Simulation summary

- Al₅GaFe₄ (P4/mmm, No. 123): PBEsol+DMFT highest long-lived on-site d-electron moment in the paramagnetic (PM) phase 0.648 Bohr magnetons, maximum short-time (τ = 0) d-shell moment 1.752 Bohr magnetons, quasiparticle mass enhancement 1.712
- Pd₇Mn₃ (100) (C2/m, No. 12), 6.8 Å film: PBEsol+DMFT (remark: not the ground state) highest long-lived on-site d-electron moment in the paramagnetic (PM) phase 4.264 Bohr magnetons, maximum short-time (τ = 0) d-shell moment 4.324 Bohr magnetons
- Pt₄Rh₄V (110) (I4/mmm, No. 139), 5.8 Å film: PBEsol+DMFT highest long-lived on-site d-electron moment in the paramagnetic (PM) phase 0.230 Bohr magnetons, maximum short-time (τ = 0) d-shell moment 1.817 Bohr magnetons, quasiparticle mass enhancement 1.191
- Co2Au10In3Sn (Cm): PBEsol+DMFT highest long-lived on-site d-electron moment in the paramagnetic (PM) phase 1.113 Bohr magnetons, maximum short-time (τ = 0) d-shell moment 1.651 Bohr magnetons, quasiparticle mass enhancement 2.441